Calculated properties

formula & functional & remark & E_th (thermochemical, 0 K) [eV] \\
\hline
gas-phase electron-impact dissociative ionization SiF3(SH) + e⁻ → F⁺ + SiF2(SH) + 2e⁻ & ωB97M-V//ωB97X-D3(BJ) & not checked against measurements & 24.30 \\
gas-phase electron-impact dissociative ionization RuBr3 + e⁻ → Br⁺ + RuBr2 + 2e⁻ & CCSD(T)//ωB97X-D3(BJ) & not checked against measurements & 13.62 \\
gas-phase dissociative ionization e⁻ + ZnEt(SiMe3) → ZnEt⁺ + SiMe3 + 2 e⁻ & B2GP-PLYP-D3(BJ)//ωB97X-D3(BJ) & not checked against measurements & 9.72 \\
the gas-phase ion-pair formation e⁻ + SbH(NHMe)2 → SbH(NHMe)⁻ + NHMe⁺ (rearranged) + e⁻ & CCSD(T)//ωB97X-D3(BJ) & not checked against measurements & 7.32 \\